crystal & space group & case & theory & result \\
\hline
Ir$_{28}$Zn$_{28}$B & C2/m, No. 12 & - & r2SCAN & density ρ 15.22 g/cm3; E$_{compound}$ − E$_{competing}$ phases 31 meV per atom; cohesion energy 4.53 eV/atom; electronic density of states at the Fermi level N(E$_{F}$) 0.35 per eV per atom \\
In$_{4}$GeTe$_{4}$ & I-43m, No. 217 & - & r2SCAN+rVV10 & shear elastic modulus 14 GPa; modulus of elasticity in tension 37 GPa \\
TiO2 & I4/mmm & - & r2SCAN+U & net magnetic moment μ 0.00 μ_B/atom \\
C$_{3}$AsN$_{3}$F$_{8}$ & C2/c, No. 15 & - & an optimally tuned hybrid (PBE-based) & tuned amount of Fock exchange in the short range 42.6 %; position variance ⟨r²⟩ − ⟨r⟩² of the tuning Wannier function 3.42 Å² \\
FeB-type titanium monosilicide (210) surface & Pnma, No. 62 & - & r2SCAN & surface formation energy 1.59 J/m2 \\
Heusler Cu$_{2}$HfAl & - & - & r2SCAN & volume 14.6 A^3/atom \\
tritin tetraoxide & P2$_{1}$/c, No. 14 & - & r2SCAN+rVV10 & density ρ 6.18 g/cm3; E$_{compound}$ − E$_{competing}$ phases 25 meV per atom; cohesion energy 4.76 eV/atom \\
LuGaO3 & P63cm & - & r2SCAN & shear elastic modulus 87 GPa; modulus of elasticity in tension 225 GPa \\
MgTaN2 & I41/amd & - & r2SCAN & shear elastic modulus 193 GPa; modulus of elasticity in tension 464 GPa \\
Th$_{3}$Mg$_{4}$Sn$_{2}$As$_{8}$ & R-3m, No. 166 & - & r2SCAN+rVV10 & volume 24.3 A^3/atom \\
Hf2Zr2Hg2C3 & P-3m1 & - & r2SCAN & volume 16.0 A^3/atom \\
monoclinic perovskite bismuth scandium oxide & - & - & r2SCAN+rVV10 & vertical energy gap from the conduction band edge to the next band up 0.76 eV; minimum VB1–VB2 splitting over states near the VBM 0.02 eV; smallest principal effective mass of holes 2.54 m_0; hole effective mass in the heaviest direction 4.68 m_0; absolute VBM offset between spin channels 0.00 eV; energy separation between the highest and second-highest valence bands at the VBM k-point 0.14 eV \\
La$_{7}$Cu$_{6}$RhO$_{21}$ & P-1, No. 2 & - & r2SCAN & density ρ 7.28 g/cm3; E$_{compound}$ − E$_{competing}$ phases 5 meV per atom; cohesion energy 5.59 eV/atom \\
BaSr$_{3}$Mn$_{2}$Ti$_{2}$O$_{12}$ & Pmmm, No. 47 & - & r2SCAN & min(E$_{non}$-FM) − E$_{FM}$ -54 meV per magnetic atom \\
Ti$_{3}$W$_{4}$C$_{7}$ & P6$_{3}$/mmc, No. 194 & dilute Cu impurity & r2SCAN & dilute heat of solution of Cu 4.05 eV; enthalpy of dissolution per Cu atom at saturation 4.05 eV; lattice volume change per dissolved copper atom 0.0 Å3; heat of solution at saturation minus that from the element 0.00 eV \\
Sr$_{2}$SbAs$_{3}$O$_{12}$ & P-31m, No. 162 & gap: HSE06, wavelength: 589, thickness: 500 & r2SCAN & computed E$_{P}$ at the smallest direct gap 0.00 eV \\